Calculations on PtFe3 (#166) (double counting: fixed, kelvin: 600) with PBEsol+DMFT at 600 K with a fixed double counting, paramagnetic yield a PM-state E_gap (DMFT) of 0.0 eV, a maximum persistent local magnetic moment along one axis in the paramagnetic state (DMFT) of 2.4 Bohr magnetons and a largest instantaneous local magnetic moment along one axis from DMFT of 2.71 Bohr magnetons.